Simulation summary

| compound | space group | theory | result |
|---|---|---|---|
| triclinic Y₂W₂O₉ | #2 | r2SCAN | number of electrons in occupied 4d states per Y atom 1.1; band center ε_4d − E_VBM of occupied Y states -3.00 eV; number of electrons in occupied 5d states per W atom 3.1; band center ε_5d − E_VBM of occupied W states -4.31 eV; number of electrons in occupied 2p states per O atom 4.8; band center ε_2p − E_VBM of occupied O states -2.41 eV |
| monoclinic HTeSe₂ | #12 | r2SCAN+rVV10 | number of electrons in occupied 1s states per H atom 0.6; normalized first moment of the occupied H 1s projected density of states about EF -5.64 eV; number of electrons in occupied 5s states per Te atom 1.9; normalized first moment of the occupied Te 5s projected density of states about EF -11.84 eV; number of electrons in occupied 5p states per Te atom 3.5; normalized first moment of the occupied Te 5p projected density of states about EF -4.25 eV |
| Sc2FeIr5B2 | P4/mbm | r2SCAN | number of electrons in occupied 2p states per B atom 2.6; normalized first moment of the occupied B 2p projected density of states about EF -5.38 eV |
| orthorhombic Sc₂ZrNi₄Ge₂Si₂ | #71 | r2SCAN | number of electrons in occupied 4s states per Ge atom 1.4; normalized first moment of the occupied Ge 4s projected density of states about EF -9.11 eV; number of electrons in occupied 4p states per Ge atom 3.2; normalized first moment of the occupied Ge 4p projected density of states about EF -3.11 eV; number of electrons in occupied 3p states per Si atom 3.2; normalized first moment of the occupied Si 3p projected density of states about EF -3.77 eV |
| Sr2MgIrGa2 | Ibam | r2SCAN | number of electrons in occupied 5d states per Ir atom 8.2; normalized first moment of the occupied Ir 5d projected density of states about EF -2.52 eV; number of electrons in occupied 4s states per Ga atom 1.5; normalized first moment of the occupied Ga 4s projected density of states about EF -6.40 eV; number of electrons in occupied 4p states per Ga atom 3.0; normalized first moment of the occupied Ga 4p projected density of states about EF -2.07 eV |
| monoclinic Ni₃Cu₂Zn₄ | #12 | r2SCAN | number of electrons in occupied 3d states per Ni atom 9.1; normalized first moment of the occupied Ni 3d projected density of states about EF -1.60 eV; number of electrons in occupied 3d states per Cu atom 9.8; normalized first moment of the occupied Cu 3d projected density of states about EF -3.36 eV; number of electrons in occupied 3d states per Zn atom 10; normalized first moment of the occupied Zn 3d projected density of states about EF -7.60 eV |
| cubic NbMnRuSn | #216 | r2SCAN | number of electrons in occupied 4d states per Nb atom 4.3; normalized first moment of the occupied Nb 4d projected density of states about EF -2.93 eV; number of electrons in occupied 3d states per Mn atom 5.8; normalized first moment of the occupied Mn 3d projected density of states about EF -2.75 eV; number of electrons in occupied 4d states per Ru atom 7.5; normalized first moment of the occupied Ru 4d projected density of states about EF -2.96 eV |
| In4Ga2Bi3 | P-1 | r2SCAN+rVV10 | number of electrons in occupied 6s states per Bi atom 1.8; normalized first moment of the occupied Bi 6s projected density of states about EF -10.65 eV; number of electrons in occupied 6p states per Bi atom 3.0; normalized first moment of the occupied Bi 6p projected density of states about EF -2.93 eV |
| tetragonal La₂CoN₂ | #139 | r2SCAN | number of electrons in occupied 2p states per N atom 4.0; normalized first moment of the occupied N 2p projected density of states about EF -3.57 eV |
| orthorhombic C₅H₄ClN₃O₂ | #62 | r2SCAN+rVV10 | number of electrons in occupied 2p states per N atom 3.1; band center ε_2p − E_VBM of occupied N states -5.15 eV; number of electrons in occupied 3p states per Cl atom 5.0; band center ε_3p − E_VBM of occupied Cl states -2.88 eV |
| tetragonal AlAsS₄ | #112 | r2SCAN+rVV10 | number of electrons in occupied 3p states per Al atom 1.6; number of electrons in occupied 4s states per As atom 1.4; band center ε_4s − E_VBM of occupied As states -12.43 eV; number of electrons in occupied 4p states per As atom 2.7; number of electrons in occupied 3p states per S atom 4.5; band center ε_3p − E_VBM of occupied S states -2.20 eV |
| leonardsenite (MgAlF₅·2H₂O) | - | r2SCAN | number of electrons in occupied 3p states per Al atom 0.5; band center ε_3p − E_VBM of occupied Al states -4.21 eV; number of electrons in occupied 2p states per O atom 5.1; band center ε_2p − E_VBM of occupied O states -2.90 eV; number of electrons in occupied 1s states per H atom 0.3; band center ε_1s − E_VBM of occupied H states -6.03 eV |
| Pd8Bi2Te | C2/m | r2SCAN | number of electrons in occupied 5s states per Te atom 1.7; normalized first moment of the occupied Te 5s projected density of states about EF -12.66 eV; number of electrons in occupied 5p states per Te atom 3.9; normalized first moment of the occupied Te 5p projected density of states about EF -5.29 eV |
| monoclinic KPrSiSe₄ | #4 | r2SCAN+rVV10 | number of electrons in occupied 3p states per K atom 6.0; band center ε_3p − E_VBM of occupied K states -13.22 eV; number of electrons in occupied 5d states per Pr atom 1.8; number of electrons in occupied 3p states per Si atom 2.3; number of electrons in occupied 4p states per Se atom 4.7; band center ε_4p − E_VBM of occupied Se states -1.81 eV |
| tetragonal LaRhGa₅ | #123 | r2SCAN | number of electrons in occupied 5d states per La atom 2.6; normalized first moment of the occupied La 5d projected density of states about EF -2.77 eV; number of electrons in occupied 4f states per La atom 0.2; normalized first moment of the occupied La 4f projected density of states about EF -1.52 eV; number of electrons in occupied 4d states per Rh atom 8.3; normalized first moment of the occupied Rh 4d projected density of states about EF -3.00 eV |
| rhombohedral Cm₂AsSe | #166 | r2SCAN+rVV10 | Cm 6d orbital occupancy per atom 2.1; Cm 5f orbital occupancy per atom 7.1; mean energy of the occupied curium 5f states measured from EF -4.03 eV; number of electrons in occupied 4s states per As atom 1.4; normalized first moment of the occupied As 4s projected density of states about EF -11.11 eV; number of electrons in occupied 4p states per As atom 3.7 |
| tetragonal BaBe₂N₂ | #140 | r2SCAN | number of electrons in occupied 5p states per Ba atom 5.9; band center ε_5p − E_VBM of occupied Ba states -11.89 eV; number of electrons in occupied 2p states per N atom 4.4; band center ε_2p − E_VBM of occupied N states -1.95 eV |
| CsLu(BH4)4 | I41/a | r2SCAN | number of electrons in occupied 2p states per B atom 2.7; band center ε_2p − E_VBM of occupied B states -1.05 eV; number of electrons in occupied 1s states per H atom 0.9; band center ε_1s − E_VBM of occupied H states -2.23 eV |
| hexagonal ordered ScSe₀.₂₅S₀.₇₅ | #194 | r2SCAN | number of electrons in occupied 3d states per Sc atom 2.0; normalized first moment of the occupied Sc 3d projected density of states about EF -3.45 eV; number of electrons in occupied 4p states per Se atom 4.8; normalized first moment of the occupied Se 4p projected density of states about EF -4.74 eV; number of electrons in occupied 3p states per S atom 4.8; normalized first moment of the occupied S 3p projected density of states about EF -5.70 eV |
| tetragonal Y₂BiO₂ | #139 | r2SCAN | number of electrons in occupied 2p states per O atom 4.9; normalized first moment of the occupied O 2p projected density of states about EF -4.83 eV |
| orthorhombic In₂SnMoO₈ | #65 | r2SCAN | number of electrons in occupied 5s states per In atom 0.5; band center ε_5s − E_VBM of occupied In states -5.07 eV; number of electrons in occupied 5p states per In atom 0.7; band center ε_5p − E_VBM of occupied In states -3.39 eV; number of electrons in occupied 5s states per Sn atom 0.6; band center ε_5s − E_VBM of occupied Sn states -6.46 eV |
| monoclinic Ag₃Sn₄ | #12 | r2SCAN | number of electrons in occupied 4d states per Ag atom 9.8; normalized first moment of the occupied Ag 4d projected density of states about EF -5.39 eV; number of electrons in occupied 5s states per Sn atom 1.7; normalized first moment of the occupied Sn 5s projected density of states about EF -6.99 eV; number of electrons in occupied 5p states per Sn atom 2.6; normalized first moment of the occupied Sn 5p projected density of states about EF -3.02 eV |
| orthorhombic La₂MnFeSi₄ | #38 | r2SCAN | number of electrons in occupied 5d states per La atom 2.3; normalized first moment of the occupied La 5d projected density of states about EF -2.73 eV; number of electrons in occupied 4f states per La atom 0.2; normalized first moment of the occupied La 4f projected density of states about EF -1.80 eV; number of electrons in occupied 3d states per Mn atom 5.6; normalized first moment of the occupied Mn 3d projected density of states about EF -3.01 eV |
| Ca2Pd4ZnSb3 | P-4m2 | r2SCAN | number of electrons in occupied 5p states per Sb atom 3.9; normalized first moment of the occupied Sb 5p projected density of states about EF -3.42 eV |